{"compound": "Hf0.5Zr0.5O2 in the tetragonal P42/nmc structure with Pb replacing 3.12% of the cations, charge-balanced by vacancies on 1.56% of the O sites", "system": "stress-free, one quasi-random Zr16Hf15PbO63 cell", "method": "HSE06 on r2SCAN+rVV10 geometries", "remark": "not checked against measurements", "HOMO energy relative to the polar Pca2_1 phase, anion-aligned [eV]": 0.18, "conduction-band-minimum shift from the polar Pca21 phase's value, anion-aligned [eV]": 0.33}
{"compound": "aluminum and scandium co-doped monoclinic HfO2 (P21/c) on 6.25% and 6.25% of cation sites respectively, with 3.12% of O sites vacant for charge compensation", "system": "stress-free, one quasi-random Hf28Al2Sc2O62 cell", "method": "HSE06 on r2SCAN+rVV10 geometries", "remark": "not checked against measurements", "HOMO energy relative to the polar Pca2_1 phase, anion-aligned [eV]": 0.00, "conduction-band-minimum shift from the polar Pca21 phase's value, anion-aligned [eV]": -0.44}
{"compound": "tetragonal (P42/nmc) ZrO2 with Gd on 18.8% of the cation sites and compensating vacancies on 4.69% of the O sites", "system": "stress-free, one quasi-random Zr26Gd6O61 cell", "method": "HSE06 on r2SCAN+rVV10 geometries", "remark": "not checked against measurements; the polar phase is strongly distorted; a more distorted form of the stress-free polar phase is lower; nearer to cubic than to tetragonal; 4f levels left out", "HOMO energy relative to the polar Pca2_1 phase, anion-aligned [eV]": 0.03, "conduction-band-minimum shift from the polar Pca21 phase's value, anion-aligned [eV]": 0.40}
{"compound": "monoclinic (P21/c) ZrO2:Ce, 12.5% cation substitution, dopants in successive adjacent cation planes perpendicular to the polar phase's c direction", "system": "stress-free, Zr28Ce4O64 cell", "method": "HSE06 on r2SCAN+rVV10 geometries", "remark": "not checked against measurements", "HOMO energy relative to the polar Pca2_1 phase, anion-aligned [eV]": -0.07, "conduction-band-minimum shift from the polar Pca21 phase's value, anion-aligned [eV]": -0.01}
{"compound": "Ga/Ta co-doped orthorhombic Pbcn Hf0.5Zr0.5O2 with 12.5% Ga and 12.5% Ta on the cation sites", "system": "stress-free, one quasi-random Hf12Zr12Ga4Ta4O64 cell", "method": "HSE06 on r2SCAN+rVV10 geometries", "remark": "not checked against measurements", "HOMO energy relative to the polar Pca2_1 phase, anion-aligned [eV]": -0.25, "conduction-band-minimum shift from the polar Pca21 phase's value, anion-aligned [eV]": -0.11}
{"compound": "Lu/Ta co-doped orthorhombic Pbcn HfO2 with 6.25% Lu and 6.25% Ta on the cation sites", "system": "stress-free, one quasi-random Hf28Lu2Ta2O64 cell", "method": "HSE06 on r2SCAN+rVV10 geometries", "remark": "not checked against measurements", "HOMO energy relative to the polar Pca2_1 phase, anion-aligned [eV]": -0.36, "conduction-band-minimum shift from the polar Pca21 phase's value, anion-aligned [eV]": 0.16}
{"compound": "P21/c Hf0.5Zr0.5O2 with 3.12% of the cations replaced by Ce", "system": "stress-free, one quasi-random Zr16Hf15CeO64 cell", "method": "HSE06 on r2SCAN+rVV10 geometries", "remark": "not checked against measurements", "HOMO energy relative to the polar Pca2_1 phase, anion-aligned [eV]": 0.01, "conduction-band-minimum shift from the polar Pca21 phase's value, anion-aligned [eV]": 0.07}
{"compound": "nonpolar orthorhombic Pbcn polymorph of HfO2 in which Y occupies 6.25% of the metal positions and F occupies 3.12% of the anion positions", "system": "stress-free, one quasi-random Hf30Y2O62F2 cell", "method": "HSE06 on r2SCAN+rVV10 geometries", "remark": "not checked against measurements", "HOMO energy relative to the polar Pca2_1 phase, anion-aligned [eV]": -0.30, "conduction-band-minimum shift from the polar Pca21 phase's value, anion-aligned [eV]": 0.09}
{"compound": "Hf0.25Zr0.75O2, tetragonal, S.G. P42/nmc, 3.12% of cation sites occupied by Ce", "system": "stress-free, one quasi-random Zr24Hf7CeO64 cell", "method": "HSE06 on r2SCAN+rVV10 geometries", "remark": "not checked against measurements", "HOMO energy relative to the polar Pca2_1 phase, anion-aligned [eV]": -0.21, "conduction-band-minimum shift from the polar Pca21 phase's value, anion-aligned [eV]": 0.10}
{"compound": "non-polar orthorhombic (Pbcn) HfO2 with Al on 12.5% of the cation sites and compensating vacancies on 3.12% of the O sites, with the dopants filling adjacent cation planes in turn, normal to the polar phase's b axis", "system": "stress-free, Hf28Al4O62 cell", "method": "HSE06 on r2SCAN+rVV10 geometries", "remark": "not checked against measurements", "HOMO energy relative to the polar Pca2_1 phase, anion-aligned [eV]": -0.23, "conduction-band-minimum shift from the polar Pca21 phase's value, anion-aligned [eV]": -0.12}
{"compound": "vacancy-compensated Sm-doped ZrO2 (monoclinic, P21/c) with 18.8% Sm on cation sites and 4.69% vacancies on O sites", "system": "stress-free, one quasi-random Zr26Sm6O61 cell", "method": "HSE06 on r2SCAN+rVV10 geometries", "remark": "not checked against measurements; the polar phase is strongly distorted; 4f levels left out", "HOMO energy relative to the polar Pca2_1 phase, anion-aligned [eV]": -0.09, "conduction-band-minimum shift from the polar Pca21 phase's value, anion-aligned [eV]": 0.04}
{"compound": "antipolar Pbca phase of ZrO2 with Co substituted on 3.12% of the cation sites and 1.56% of the O sites vacant for charge compensation", "system": "stress-free, one quasi-random Zr31CoO63 cell", "method": "HSE06 on r2SCAN+rVV10 geometries", "remark": "not checked against measurements", "HOMO energy relative to the polar Pca2_1 phase, anion-aligned [eV]": -0.05, "conduction-band-minimum shift from the polar Pca21 phase's value, anion-aligned [eV]": -0.03}
{"compound": "yttrium and titanium co-doped monoclinic Hf0.5Zr0.5O2 (P21/c) on 6.25% and 3.12% of cation sites respectively, with 1.56% of O sites vacant for charge compensation", "system": "stress-free, one quasi-random Zr15Hf14Y2TiO63 cell", "method": "HSE06 on r2SCAN+rVV10 geometries", "remark": "not checked against measurements", "HOMO energy relative to the polar Pca2_1 phase, anion-aligned [eV]": 0.01, "conduction-band-minimum shift from the polar Pca21 phase's value, anion-aligned [eV]": -0.02}
{"compound": "monoclinic (P21/c) Hf0.5Zr0.5O2 with Y on 12.5% of the cation sites, Ce on 6.25% of the cation sites and compensating vacancies on 3.12% of the O sites", "system": "stress-free, one quasi-random Hf13Zr13Y4Ce2O62 cell", "method": "HSE06 on r2SCAN+rVV10 geometries", "remark": "not checked against measurements; the polar phase is strongly distorted; a more distorted form of the stress-free polar phase is lower; the monoclinic phase is strongly distorted", "HOMO energy relative to the polar Pca2_1 phase, anion-aligned [eV]": -0.08, "conduction-band-minimum shift from the polar Pca21 phase's value, anion-aligned [eV]": -0.31}
{"compound": "gallium and tantalum co-doped Hf0.5Zr0.5O2, antipolar orthorhombic phase (Pbca), at 6.25% and 6.25% of cation sites, respectively", "system": "stress-free, one quasi-random Hf14Zr14Ga2Ta2O64 cell", "method": "HSE06 on r2SCAN+rVV10 geometries", "remark": "not checked against measurements", "HOMO energy relative to the polar Pca2_1 phase, anion-aligned [eV]": -0.08, "conduction-band-minimum shift from the polar Pca21 phase's value, anion-aligned [eV]": -0.16}
{"compound": "yttrium and germanium co-doped monoclinic HfO2 (P21/c) on 12.5% and 6.25% of cation sites respectively, with 3.12% of O sites vacant for charge compensation", "system": "stress-free, one quasi-random Hf26Y4Ge2O62 cell", "method": "HSE06 on r2SCAN+rVV10 geometries", "remark": "not checked against measurements", "HOMO energy relative to the polar Pca2_1 phase, anion-aligned [eV]": 0.12, "conduction-band-minimum shift from the polar Pca21 phase's value, anion-aligned [eV]": 0.05}
{"compound": "antipolar orthorhombic (Pbca) ZrO2 with Sn on 6.25% of the cation sites", "system": "stress-free, one quasi-random Zr30Sn2O64 cell", "method": "HSE06 on r2SCAN+rVV10 geometries", "remark": "not checked against measurements", "HOMO energy relative to the polar Pca2_1 phase, anion-aligned [eV]": -0.12, "conduction-band-minimum shift from the polar Pca21 phase's value, anion-aligned [eV]": -0.13}
{"compound": "Hf0.25Zr0.75O2 + 6.25 at.% Ge (cation basis), orthorhombic Pbca, antipolar", "system": "stress-free, one quasi-random Zr23Hf7Ge2O64 cell", "method": "HSE06 on r2SCAN+rVV10 geometries", "remark": "not checked against measurements", "HOMO energy relative to the polar Pca2_1 phase, anion-aligned [eV]": 0.11, "conduction-band-minimum shift from the polar Pca21 phase's value, anion-aligned [eV]": -0.33}
{"compound": "tetragonal (P42/nmc) HfO2 with Y on 12.5% of the cation sites and compensating vacancies on 3.12% of the O sites, with the dopants filling adjacent cation planes in turn, normal to the polar phase's a axis", "system": "stress-free, Hf28Y4O62 cell", "method": "HSE06 on r2SCAN+rVV10 geometries", "remark": "not checked against measurements; the tetragonal cell is distorted, and is tetragonal only on average", "HOMO energy relative to the polar Pca2_1 phase, anion-aligned [eV]": 0.03, "conduction-band-minimum shift from the polar Pca21 phase's value, anion-aligned [eV]": 0.48}
{"compound": "6.25 cat.% Sn-doped tetragonal Hf0.5Zr0.5O2 (P42/nmc) with 3.12% uncompensated O vacancies per O site", "system": "stress-free, one quasi-random Hf15Zr15Sn2O62 cell", "method": "HSE06 on r2SCAN+rVV10 geometries", "remark": "not checked against measurements", "HOMO energy relative to the polar Pca2_1 phase, anion-aligned [eV]": 0.20, "conduction-band-minimum shift from the polar Pca21 phase's value, anion-aligned [eV]": 0.63}
{"compound": "vacancy-compensated Al-doped ZrO2 (monoclinic, P21/c) with 12.5% Al on cation sites and 3.12% vacancies on O sites", "system": "stress-free, one quasi-random Zr28Al4O62 cell", "method": "HSE06 on r2SCAN+rVV10 geometries", "remark": "not checked against measurements; the polar phase is strongly distorted", "HOMO energy relative to the polar Pca2_1 phase, anion-aligned [eV]": -0.02, "conduction-band-minimum shift from the polar Pca21 phase's value, anion-aligned [eV]": -0.13}
{"compound": "In/Ta co-doped orthorhombic Pbcn Hf0.5Zr0.5O2 with 12.5% In and 12.5% Ta on the cation sites", "system": "stress-free, one quasi-random Hf12Zr12In4Ta4O64 cell", "method": "HSE06 on r2SCAN+rVV10 geometries", "remark": "not checked against measurements", "HOMO energy relative to the polar Pca2_1 phase, anion-aligned [eV]": -0.29, "conduction-band-minimum shift from the polar Pca21 phase's value, anion-aligned [eV]": 0.06}
{"compound": "monoclinic (P21/c) HfO2 with La on 6.25% of the cation sites, Al on 6.25% of the cation sites and compensating vacancies on 3.12% of the O sites", "system": "stress-free, one quasi-random Hf28La2Al2O62 cell", "method": "HSE06 on r2SCAN+rVV10 geometries", "remark": "not checked against measurements; the polar phase is strongly distorted", "HOMO energy relative to the polar Pca2_1 phase, anion-aligned [eV]": -0.14, "conduction-band-minimum shift from the polar Pca21 phase's value, anion-aligned [eV]": 0.28}
{"compound": "tetragonal (P42/nmc) ZrO2 with Lu on 18.8% of the cation sites and compensating vacancies on 4.69% of the O sites", "system": "stress-free, one quasi-random Zr26Lu6O61 cell", "method": "HSE06 on r2SCAN+rVV10 geometries", "remark": "not checked against measurements; the polar phase is strongly distorted; nearer to cubic than to tetragonal", "HOMO energy relative to the polar Pca2_1 phase, anion-aligned [eV]": -0.01, "conduction-band-minimum shift from the polar Pca21 phase's value, anion-aligned [eV]": 0.28}
{"compound": "HfO2, tetragonal, S.G. P42/nmc, 6.25% of cation sites occupied by Sn", "system": "stress-free, one quasi-random Hf30Sn2O64 cell", "method": "HSE06 on r2SCAN+rVV10 geometries", "remark": "not checked against measurements", "HOMO energy relative to the polar Pca2_1 phase, anion-aligned [eV]": -0.09, "conduction-band-minimum shift from the polar Pca21 phase's value, anion-aligned [eV]": 0.23}
{"compound": "tetragonal (P42/nmc) ZrO2 co-doped with La on 6.25% and Y on 6.25% of the cation sites, with compensating vacancies on 3.12% of the O sites", "system": "stress-free, one quasi-random Zr28La2Y2O62 cell", "method": "HSE06 on r2SCAN+rVV10 geometries", "remark": "not checked against measurements; the polar phase is strongly distorted", "HOMO energy relative to the polar Pca2_1 phase, anion-aligned [eV]": -0.11, "conduction-band-minimum shift from the polar Pca21 phase's value, anion-aligned [eV]": 0.23}
{"compound": "monoclinic (P21/c) HfO2:Ce, 12.5% cation substitution, dopants in successive adjacent cation planes perpendicular to the polar phase's c direction", "system": "stress-free, Hf28Ce4O64 cell", "method": "HSE06 on r2SCAN+rVV10 geometries", "remark": "not checked against measurements", "HOMO energy relative to the polar Pca2_1 phase, anion-aligned [eV]": -0.03, "conduction-band-minimum shift from the polar Pca21 phase's value, anion-aligned [eV]": -0.01}
{"compound": "tetragonal (P42/nmc) HfO2 with Zr on 75% of the cation sites, with the dopants filling adjacent cation planes in turn, normal to the polar phase's a axis", "system": "stress-free, Zr24Hf8O64 cell", "method": "HSE06 on r2SCAN+rVV10 geometries", "remark": "not checked against measurements", "HOMO energy relative to the polar Pca2_1 phase, anion-aligned [eV]": -0.20, "conduction-band-minimum shift from the polar Pca21 phase's value, anion-aligned [eV]": -0.01}
{"compound": "Hf0.5Zr0.5O2 in the antipolar Pbca phase with Sn substituting on 6.25% of cation sites and uncompensated V_O on 1.56% of O sites", "system": "stress-free, one quasi-random Hf15Zr15Sn2O63 cell", "method": "HSE06 on r2SCAN+rVV10 geometries", "remark": "not checked against measurements", "HOMO energy relative to the polar Pca2_1 phase, anion-aligned [eV]": 0.04, "conduction-band-minimum shift from the polar Pca21 phase's value, anion-aligned [eV]": -0.08}
{"compound": "V:HfO2, monoclinic P21/c, with V on 12.5% and compensating vacancies on 3.12% of the cation sites", "system": "stress-free, one quasi-random Hf27V4O64 cell", "method": "HSE06 on r2SCAN+rVV10 geometries", "remark": "not checked against measurements", "HOMO energy relative to the polar Pca2_1 phase, anion-aligned [eV]": -0.01, "conduction-band-minimum shift from the polar Pca21 phase's value, anion-aligned [eV]": 0.03}
{"compound": "3.12 cat.% Sn-doped tetragonal ZrO2 (P42/nmc) with 3.12% uncompensated O vacancies per O site", "system": "stress-free, one quasi-random Zr31SnO62 cell", "method": "HSE06 on r2SCAN+rVV10 geometries", "remark": "not checked against measurements", "HOMO energy relative to the polar Pca2_1 phase, anion-aligned [eV]": 0.34, "conduction-band-minimum shift from the polar Pca21 phase's value, anion-aligned [eV]": 0.38}
{"compound": "antipolar orthorhombic (Pbca) HfO2 with Ti on 9.38% of the cation sites", "system": "stress-free, one quasi-random Hf29Ti3O64 cell", "method": "HSE06 on r2SCAN+rVV10 geometries", "remark": "not checked against measurements", "HOMO energy relative to the polar Pca2_1 phase, anion-aligned [eV]": -0.11, "conduction-band-minimum shift from the polar Pca21 phase's value, anion-aligned [eV]": -0.11}